GGA-PBEsol gives neutral palladium on the nickel site (next to 10 Ni and 2 Pt) in PtPdNi3 (space group C2/m) (pure-element reservoirs, 30-atom supercell) an energy of formation of 0.17 eV. PET-OMat-S (machine-learned potential) gives Fe3Ni2 (space group Pmna) an E_f of 0.02 eV/atom. r2SCAN meta-GGA gives Sc4InAlN6 (space group Pmm2) a lattice parameter a of 3.153 Å, a unit cell dimension b of 4.492 Å and a c-axis length of 9.421 Å. HISS predicts that a (001)-oriented surface of FePt2 (space group I41/amd) (film thickness 23.0 Å) has a work function of 5.08 eV.